Computed values

clean W(110), tetrakis(dimethylamido)hafnium adsorbed on a full inhibitor layer of phenylphosphonic acid (bound by PhPO3H2 → PC6H6O3* + ½ H2; 2.0 per nm²), less one molecule per cell,, supercell area 1.48 nm², p_gas = 10 Pa; transition-state theory on r2SCAN+rVV10 (remark: not checked against measurements; with estimated vibrations); log10 of the equilibrium fractional coverage by the intact molecule at 250 °C, ignoring reactions: 0.0
a-SiO2 (4.1 OH/nm²), HfCl4 adsorbed on a full inhibitor layer of octylphosphonic acid (bound by OctPO3H2 + OH* → PC8H18O3* + H2O; 4.1 per nm²), less one molecule per cell,, supercell area 1.45 nm², p_gas = 10 Pa; transition-state theory on rev-vdW-DF2//r2SCAN+rVV10 (remark: not checked against measurements; it binds more strongly between the inhibitors; one patch of a glass that a learned potential made; rates may be too high at low temperature; the reference layer relaxed to a lower form; the slab has a lower form; with estimated vibrations); log10 of the equilibrium fractional coverage by the intact molecule at 250 °C, ignoring reactions: -8.1
TiN(111), with a full layer of O in the places of the next N, and H on one O in three, (1,3-cyclohexadiene)(p-cymene)ruthenium adsorbed, 0.93 nm² cell, gas at 10 Pa; transition-state theory on rev-vdW-DF2//r2SCAN+rVV10 (remark: not checked against measurements; crowded by its periodic images); log10 of the equilibrium fractional coverage by the intact molecule at 250 °C, ignoring reactions: -4.0
clean Ru(0001), HfCl4 adsorbed on a full inhibitor layer of 1,3-diisopropylimidazol-2-ylidene (bound by IiPr → C9H15N2* + ½ H2; 1.9 per nm²), less one molecule per cell,, supercell area 1.57 nm², p_gas = 10 Pa; transition-state theory on r2SCAN+rVV10 (remark: not checked against measurements; with estimated vibrations); log10 of the equilibrium fractional coverage by the intact molecule at 250 °C, ignoring reactions: 0.0
clean Mo(110), (tert-butylimido)tris(dimethylamido)tantalum adsorbed on a full inhibitor layer of (dimethylamino)trimethylsilane (bound by SiMe3(NMe2) → SiC5H14N* + ½ H2; 2.0 per nm²), supercell area 1.54 nm², p_gas = 10 Pa; transition-state theory on rev-vdW-DF2//r2SCAN+rVV10 (remark: not checked against measurements; with estimated vibrations); log10 of the equilibrium fractional coverage by the intact molecule at 250 °C, ignoring reactions: -11.8
bare Cu(111), tricarbonyl(1,3-cyclohexadiene)ruthenium adsorbed on a full inhibitor layer of butanethiol (bound by BuSH → C4H9S* + ½ H2; 6.1 per nm²), less one molecule per cell,, 1.48 nm² cell, gas at 10 Pa; transition-state theory on optB88-vdW//r2SCAN+rVV10 (remark: not checked against measurements; with estimated vibrations); log10 of the equilibrium fractional coverage by the intact molecule at 250 °C, ignoring reactions: -7.3
a-HfO2 (6.7 OH/nm²), octylphosphonic acid adsorbed, supercell area 2.39 nm², p_gas = 10 Pa; transition-state theory on ωB97M-V//r2SCAN+rVV10 (remark: not checked against measurements; one patch of a glass that a learned potential made); log10 of the equilibrium fractional coverage by the intact molecule at 250 °C, ignoring reactions: 0.0
a-Al2O3 (7.2 OH/nm²), MoCl5 adsorbed on a full inhibitor layer of phenylphosphonic acid (bound by PhPO3H2 + OH* → PC6H6O3* + H2O; 3.6 per nm²), less one molecule per cell,, supercell area 1.11 nm², p_gas = 10 Pa; transition-state theory on rev-vdW-DF2//r2SCAN+rVV10 (remark: not checked against measurements; one patch of a glass that a learned potential made; the reference layer relaxed to a lower form; the slab has a lower form; with estimated vibrations); log10 of the equilibrium fractional coverage by the intact molecule at 400 °C, ignoring reactions: -8.8
amorphous WO3 with an OH density of 4.1 nm⁻², as a model of native W oxide, MoCl5 adsorbed on a full inhibitor layer of acetic acid (bound by AcOH + OH* → C2H3O2* + H2O; 3.4 per nm²), less one molecule per cell,, supercell area 1.46 nm², p_gas = 10 Pa; transition-state theory on optB88-vdW//r2SCAN+rVV10 (remark: not checked against measurements; one patch of a glass that a learned potential made; with estimated vibrations); log10 of the equilibrium fractional coverage by the intact molecule at 400 °C, ignoring reactions: -5.3
clean Rh(111), tetrakis(dimethylamido)hafnium adsorbed on a full inhibitor layer of butanethiol (bound by BuSH → C4H9S* + ½ H2; 7.0 per nm²), supercell area 0.99 nm², p_gas = 10 Pa; transition-state theory on r2SCAN+rVV10 (remark: not checked against measurements; r2SCAN+rVV10's magnetism here may be an artefact; with estimated vibrations); log10 of the equilibrium fractional coverage by the intact molecule at 250 °C, ignoring reactions: -10.9
Si(100)-(2×1), with one H on each dimer atom, carrying the product of Mo(PhEt)2 → Mo(PhEt)* + PhEt (with further changes of bonds), H2 adsorbed, 1.18 nm² cell, gas at 10 Pa; transition-state theory on rev-vdW-DF2//r2SCAN+rVV10 (remark: not checked against measurements; the precursor's own reaction is doubtful); log10 of the equilibrium fractional coverage by the intact molecule at 250 °C, ignoring reactions: -8.3